{"formula": "monoclinic HfO2", "sg": "P21/c", "case": "Ba on Hf's site next to Ca on Hf's site", "xc": "PBE0", "remark": "the host may rearrange around Ba_Hf–Ca_Hf(-2); the host may rearrange around Ba_Hf(0)", "binding energy Eb for Ba_Hf× + Ca_Hf′′ ⇌ (Ba_Hf-Ca_Hf)′′ (energy released on pairing) [eV]": 1.02}